First-principles data

According to HISS, a selenium-for-oxygen substitution in α-quartz SiO2 (overall spin moment 1 μB when the defect charge is -1, 0 μB when it is -2, metastable arrangement when it is -2) (remark: one charge is never the lowest (negative U); it has rearranged away from the named sites) has a mass-weighted lattice relaxation ΔQ between the -1 and -2 charge states of 17.88 amu^½ Å and a maximum displacement of any atom between the q = -1 and q = -2 geometries of 1.24 Å.
At the DD-r2SCAN level, a vacancy on the oxygen sublattice in monoclinic HfO2 (P2_1/c, monoclinic) (at the O site with 4 Hf neighbors (average distance 2.20 Å), spin moment 1 μB in the +1 charge state and 0 μB in the 0 charge state, with the +1 charge state in a metastable structure) shows a mass-weighted lattice relaxation ΔQ between the +1 and 0 charge states of 2.91 amu^½ Å and a maximum displacement of any atom between the q = +1 and q = 0 geometries of 0.10 Å.
According to DFT-HSE06, Rh on Si's site in 4H-SiC (P63mc) (on the hexagonal site of Si, net spin 0 μB at charge +1 and 1 μB at charge 0) has a mass-weighted lattice relaxation ΔQ between the +1 and 0 charge states of 0.75 amu^½ Å and a maximum displacement of any atom between the q = +1 and q = 0 geometries of 0.10 Å.
At the DD-r2SCAN level, Pt on Si's site in beta-Si3N4 (P63/m) (net spin 1 μB at charge +1 and 0 μB at charge 0) shows a mass-weighted lattice relaxation ΔQ between the +1 and 0 charge states of 1.58 amu^½ Å and a maximum displacement of any atom between the q = +1 and q = 0 geometries of 0.09 Å.
At the DD-r2SCAN level, interstitial B in diamond cubic Si (Fd-3m) (net spin 0 μB at charge +1 and 1 μB at charge 0) (remark: one charge is never the lowest (negative U)) shows a mass-weighted lattice relaxation ΔQ between the +1 and 0 charge states of 4.77 amu^½ Å and a maximum displacement of any atom between the q = +1 and q = 0 geometries of 0.58 Å.